We ran HSE06-D3(BJ)//r²SCAN+rVV10 on the reaction O-H* + WF6 → O-WF5* + HF (first ligand exchange) on hydroxylated (-111) surface of monoclinic HfO2, bearing 2.3 terminal and 2.3 bridging OH groups per square nanometre (1.31 nm² surface cell) (remark: not checked against measurements; other bonds change too) and found that its reactant adsorption energy (negative if bound) is -2.61 eV, its energy of reaction between isolated reactants and isolated products is -2.30 eV and its reaction energy excluding product desorption (separated reactants to adsorbed products) is -2.14 eV.
When the reaction N-H* + Hf(NEtMe)4 → N-Hf(NEtMe)3* + HNEtMe (first ligand exchange) on β-Si3N4(0001) surface with 6.0 NH2/nm² and 6.0 NH/nm² (1.50 nm² surface cell) is calculated with HSE06-D3(BJ)//r²SCAN+rVV10 (remark: not checked against measurements), the reactant adsorption energy (negative if bound) is -1.04 eV, the energy of reaction between isolated reactants and isolated products is -0.78 eV, the energy of reaction from isolated reactants to isolated products, at the best site identified is -0.83 eV and the reaction energy excluding product desorption (separated reactants to adsorbed products) is -0.55 eV.